Simulation summary

| compound | space group | method | result |
|---|---|---|---|
| AlY4S3 | Cmmm | r2SCAN | plasma frequency ωp 3.50 eV; RMS Fermi velocity 5.34 ×10⁵ m/s; ρ0λ product 23.1 ×10⁻¹⁶ Ω m²; minimum unscreened plasma frequency 2.88 eV; highest plasma frequency ωp in any direction 4.01 eV; product of bulk resistivity and mean free path (ρ0λ) along the optimal axis 19.0 ×10⁻¹⁶ Ω m² |
| Zn2Mg2SrGe2 | R-3m | r2SCAN | unscreened Drude plasma energy 3.60 eV; lowest bare plasma energy over all polarisations 2.65 eV; lowest bulk plasmon energy 12.71 eV; interband absorption onset energy 0.55 eV; solar absorptivity of the opaque material 47 %; light transmittance τv of a 10 nm layer 20 % |
| Ni14FeP | P4/mmm | r2SCAN | resistivity–mean free path product along the worst axis 11.3 ×10⁻¹⁶ Ω m²; current spin polarisation P 51 % |
| PtAu2Zn4 | Cmmm | r2SCAN | small-sphere absorption in water over the 400–700 nm range 25 μm²/μm³; small-sphere absorption in water over the 700–1350 nm range 2.7 μm²/μm³ |